First-principles data

## Br1 Ir1 Te1 (C2/m, no. 12)
PET-OMat-S+D3(BJ) (machine-learned potential) results
modulus of rigidity (Hill average): 25.93 GPa
Young's modulus (Voigt–Reuss–Hill average): 65.19 GPa
ν_H: 0.257

## Co1 In1 Sn1 (F4̄3m, no. 216)
DFT (PBEsol) results
enthalpy of formation: -0.06 eV/atom